DFT results

## F-decorated V_O near the interface of SiO2 on relaxed (unstrained) Si0.5Ge0.5(001), a-SiO2 side of interface 1, d = 0.0 Å
r²SCAN results
remark: one site in one model; not checked against measurements
binding energy (positive if bound) relative to interstitial F 8.8 Å into the Si0.5Ge0.5 (Fermi level at the VBM of Si0.5Ge0.5): 1.05 eV